Simulation summary

Calculations on a C atom (in C8H12Ir; bonded to 2 H and 2 C; one of 4 alike) of the adsorbed product of the step O-H* + Ir(EtCp)(cod) → O-Ir(cod)* + EtCpH (cod = 1,5-cyclooctadiene) on α-cristobalite SiO2(101) with 4.9 Q³ silanols/nm² (adsorbed at an areal density of 0.61/nm²) with HSE06 ΔSCF on r2SCAN+rVV10 geometries (remark: not checked against measurements; the product may have lower forms) yield a core-level C 1s binding-energy shift (relative to C bonded to 2 H and 2 C in gaseous Ir(EtCp)(cod), 1.50 and 1.52 Å from its heavy neighbours) of -0.43 eV.
Calculations on a C atom (bonded to 3 H and In; one of 2 alike) of intact adsorbed InMe3 on bare Mo(110) slab (adsorbed at an areal density of 0.89/nm²) with PBEsol ΔSCF on r2SCAN+rVV10 geometries (remark: not checked against measurements; partly dissociated, with a bond stretched by over 18%; at best metastable, as a reacted form is lower) yield a ΔBE(C 1s) vs. C bonded to 3 H and In in InMe3(g) (adsorbate-free surface work function added) of -1.68 eV.